| Crystal | Case | Theory | Remark | Result |
|---|---|---|---|---|
| Cl_O in low-density a-InGaZnO4 (4.75 g/cm³) | O site with d(O–Ga) = 1.81 Å and d(O–In) = 2.05, 2.21 Å in the defect-free cell, ε_F at CBM, μ = ½E(Cl2) and ½E(O2) | HISS | a learned potential made the glass; not checked against measurements; one site in one model; may include the glass's own relaxation; the ion has left its site, so it's more like an interstitial near a neutral vacancy | formation energy (charge -1) 1.13 eV |
| SiHBr2 adsorbed on Si-terminated tetragonal WSi2(112) | - | optB88-vdW//rev-vdW-DF2 | the same calculation in rev-vdW-DF2 missed its lab check; some starts fell apart, so it may be short-lived | formation energy (against HBr(g), SiH4(g) and H2(g)) -2.81 eV |
| Mo(NH)F4 adsorbed on the Mo/N-terminated (001) surface of β-Mo2N | - | optB88-vdW//rev-vdW-DF2 | the same calculation in rev-vdW-DF2 missed its lab check | formation energy (against Mo(s), HF(g), NH3(g) and H2(g)) -6.18 eV |
| Al(CH3CH(CH2)CH3)3I* on γ-TiAl(110) with Al termination | - | r2SCAN+rVV10//rev-vdW-DF2 | the same calculation in rev-vdW-DF2 missed its lab check; the slab's lower magnetic state isn't used | formation energy (against Al(s), CH4(g), HI(g) and H2(g)) 6.07 eV |
| interstitial H in amorphous Ga-Zn-O with an Ga/Zn atomic ratio of 1/1 | averaged over 12 sites with the hydroxyl O coordinated by 1 Ga and 1 Zn, E_F at the CBM, referenced to ½H2 | hybrid DFT (HSE06) | a learned potential made the glass; not checked against measurements | formation energy (charge +1) -0.08 eV |
| CH2OH adsorbed on the Ru(10-15) surface | - | r2SCAN+rVV10//rev-vdW-DF2 | the same calculation in rev-vdW-DF2 missed its lab check | formation energy (against CH4(g), H2O(g) and H2(g)) 0.32 eV |
| HCO adsorbed on Ni/Si-terminated NiSi(111) | - | r2SCAN+rVV10//rev-vdW-DF2 | the same calculation in rev-vdW-DF2 missed its lab check | formation energy (against CH4(g), H2O(g) and H2(g)) 0.62 eV |
| cyclo[CH(O)CH2CHCHCHCH2CH2CH] adsorbed on Cu(111) | - | rev-vdW-DF2 | this method missed its lab check | formation energy (against H2O(g), CH4(g) and H2(g)) 8.89 eV |
| interstitial H near the interface of amorphous Al2O3 on amorphous SiO2 | 0.3 Å into the amorphous SiO2 from interface 2, bonded to 1 O at charge +1, bonded to 1 Al at charge -1, Fermi level at the VBM of amorphous Al2O3, against H2 molecules | HISS | one site in one model; its depth differs with its charge; not checked against measurements | formation energy (charge +1) -3.57 eV; formation energy (charge -1) 5.57 eV |
| SiH2OH/t-MoSi2(112) (Si-terminated) | - | optB88-vdW//rev-vdW-DF2 | the same calculation in rev-vdW-DF2 missed its lab check | formation energy (against H2O(g), SiH4(g) and H2(g)) -1.59 eV |
| CCHCHCHCC* on Al-terminated RuAl(100) | - | optB88-vdW//rev-vdW-DF2 | the same calculation in rev-vdW-DF2 missed its lab check | formation energy (against CH4(g) and H2(g)) 8.65 eV |
| O-site N dopant in amorphous InGaZnO (In/Ga/Zn = 2/2/1) | O site with d(O–Ga) = 1.86 Å and d(O–In) = 2.09, 2.23 Å in the defect-free cell, ε_F at CBM, μ = ½E(N2) and ½E(O2) | hybrid DFT (HSE06) | a learned potential made the glass; not checked against measurements, and a related check on crystals missed; one site in one model | formation energy (charge -1) 3.73 eV |
| Al(C2H5)Cl adsorbed on CoAl(110) exposing both Al and Co atoms | - | RPBE//rev-vdW-DF2 | the same calculation in rev-vdW-DF2 missed its lab check | formation energy (against Al(s), CH4(g), HCl(g) and H2(g)) -0.52 eV |
| F interstitial in amorphous In-Ga-Zn-O (In:Ga:Zn = 10:1:1) | site where it relaxes to a fluoride ion in charge state -1, F coordinated to two In atoms at 2.14 and 2.17 Å, E_F at the CBM, relative to ½F2 | DFT (r2SCAN) | a learned potential made the glass; not checked against measurements; one site in one model | formation energy (charge -1) -2.61 eV |
| Ti(CH3)2Cp adsorbed on Al-terminated Al3Ti(110) | - | r2SCAN+rVV10//rev-vdW-DF2 | the same calculation in rev-vdW-DF2 missed its lab check; may include the slab's own magnetism | formation energy (against Ti(s), CH4(g) and H2(g)) 5.64 eV |
| cyclo[C(CC)CCCHCHCH]* on Mo(321) | - | rev-vdW-DF2 | this method missed its lab check | formation energy (against CH4(g) and H2(g)) 6.71 eV |
| an interstitial O2 molecule in amorphous In-Ga-Zn oxide (In:Ga:Zn = 5:1:6) | at a site beside a void where it rests at charge 0 as a triplet O2 molecule, with O bonded to Zn at 2.27 Å, and O bonded to no metal, Fermi level at the conduction band minimum, against O2 gas | DD-PBE0 | a learned potential made the glass; not checked against measurements, and a related check on crystals missed; without dispersion; one site in one model | formation energy (charge 0) 1.17 eV; formation energy (charge -1) 0.15 eV; formation energy (charge -2) -0.58 eV |
| a C vacancy near the interface of SiO2 on the polar faces of 4H-SiC | 0.6 Å into the 4H-SiC from interface 2, the C face, (000-1), of 4H-SiC against SiO2, at a site bonded to 4 Si, Fermi level at the VBM of 4H-SiC, against graphite | DFT (r2SCAN) | one site in one model; not checked against measurements | formation energy (charge 0) 4.47 eV; formation energy (charge -1) 6.94 eV; formation energy (charge -2) 9.71 eV |
| interstitial F in amorphous In-Ga-O with an In/Ga atomic ratio of 2/1 | fluoride site at q = -1, F–In bond lengths 2.12, 2.29 and 2.38 Å, E_F at the CBM, referenced to ½F2 | DD-PBE0 | a learned potential made the glass; not checked against measurements; one site in one model | formation energy (charge -1) -3.14 eV |
| O-site F dopant in amorphous InGaZnO (In/Ga/Zn = 1/2/1) | O site whose first shell was Zn (1.93, 1.94, 2.01 Å) and Ga (2.02 Å), electron chemical potential at the CBM, atomic chemical potentials set by ½F2 and ½O2 | HSE06 (relaxed in HSE06) | a learned potential made the glass; not checked against measurements; one site in one model | formation energy (charge +1) -1.14 eV; formation energy (charge -1) 0.24 eV |
| Al(N(CH3)2)(acac) adsorbed on Al/Ir-terminated IrAl(110) | acac: acetylacetonate | RPBE//rev-vdW-DF2 | the same calculation in rev-vdW-DF2 missed its lab check | formation energy (against Al(s), CH4(g), H2O(g), NH3(g) and H2(g)) 5.41 eV |
| adsorbed CHCHCCH on Al-terminated θ-CuAl2(001) | - | optB88-vdW//rev-vdW-DF2 | the same calculation in rev-vdW-DF2 missed its lab check | formation energy (against CH4(g) and H2(g)) 4.63 eV |
| Ti(CH3) adsorbed on Si-terminated C49-TiSi2(021) (axes a < c < b) | - | optB88-vdW//rev-vdW-DF2 | the same calculation in rev-vdW-DF2 missed its lab check | formation energy (against Ti(s), CH4(g) and H2(g)) -0.34 eV |
| CCHC adsorbed on Rh(111) already carrying 13.9 O adatoms per square nanometre | A = 1.01 nm² | optB88-vdW//rev-vdW-DF2 | the same calculation in rev-vdW-DF2 missed its lab check on clean surfaces; the surface itself rearranges; the layer rearranges into a higher form than its reference, and a lower one may exist; an adsorbed state may be short-lived | formation energy (against CH4(g) and H2(g)) 7.28 eV; change in adsorption energy from the clean surface (positive if weaker) 3.28 eV |
| intact N2 molecule in the interstitial space of amorphous In–Ga–Zn oxide (In/Ga/Zn = 2/3/1) | vs. gas-phase N2, Fermi level set to the CB edge, site by a void, relaxed structure for q = 0: N2 molecule, zero metal coordination on each N | HSE06 (relaxed in HSE06) | a learned potential made the glass; not checked against measurements; without dispersion; one site in one model; includes a lasting rearrangement of the glass | formation energy (charge 0) 1.38 eV |
| Al(N(CH3)3) adsorbed on Ir(111) | - | RPBE//rev-vdW-DF2 | the same calculation in rev-vdW-DF2 missed its lab check | formation energy (against Al(s), CH4(g), NH3(g) and H2(g)) 1.02 eV |
| CHCHCHCHCHC adsorbed on Ru/Si-terminated CsCl-type RuSi(110) | - | rev-vdW-DF2 | this method missed its lab check | formation energy (against CH4(g) and H2(g)) 7.17 eV |
| SiH2CH3 adsorbed on Si-terminated MnP-type RhSi(011) (axes b < a < c) | - | RPBE//rev-vdW-DF2 | the same calculation in rev-vdW-DF2 missed its lab check | formation energy (against CH4(g), SiH4(g) and H2(g)) -0.24 eV |
| SiH2CH2CHCH2 adsorbed on Ni-terminated δ-Ni2Si(100) (axes b < a < c) | - | optB88-vdW//rev-vdW-DF2 | the same calculation in rev-vdW-DF2 missed its lab check | formation energy (against CH4(g), SiH4(g) and H2(g)) 0.47 eV |
| intact O2 molecule in the interstitial space of amorphous In–Ga–Zn oxide (In/Ga/Zn = 3/2/1) | relative to gas-phase O2 with the Fermi level at the bottom of the conduction band, in the configuration beside a void that for defect charge 0 is triplet O2, one oxygen atom bonded to indium at 2.50 Å and the other to no metal | HISS | a learned potential made the glass; not checked against measurements, and a related check on crystals missed; without dispersion; one site in one model | formation energy (charge 0) 1.68 eV; formation energy (charge -1) 0.08 eV; formation energy (charge -2) -0.83 eV |
| substitutional N on the O site in amorphous In-Zn-O (In:Zn = 1:3) | E_F = E_C, referenced to ½N2 and ½O2, O site with neighbors Zn (1.93 Å), Zn (1.96 Å), In (2.17 Å) and Zn (2.19 Å) in the pristine host | DD-PBE0 | a learned potential made the glass; not checked against measurements, and a related check on crystals missed; one site in one model | formation energy (charge +1) 5.12 eV; formation energy (charge -1) 3.63 eV |
| SiH2N(CH3)2* on Si-terminated Mo3Si(110) | - | rev-vdW-DF2 | this method missed its lab check | formation energy (against CH4(g), NH3(g), SiH4(g) and H2(g)) -0.31 eV |